First-principles data

| compound | case | theory | remark | smallest-magnitude principal value of the ⁷⁵As hyperfine tensor [MHz] | intermediate-magnitude principal value of the ⁷⁵As hyperfine tensor [MHz] | ⁷⁵As A-tensor principal value A3 (ordered by increasing magnitude) [MHz] |
|---|---|---|---|---|---|---|
| cubic GaAs | V_Ga-B_Ga, charge -1, spin 1, about Cs symmetry, nucleus: As with 4 Ga at 2.45 to 2.48 Å, 4.07 Å from the atom with the most spin, mean of 2 alike | HSE06 | the isotropic part lacks core polarization; in a test radical the isotropic part was over 25% off the all-electron value | -0.48 | -0.82 | 23.7 |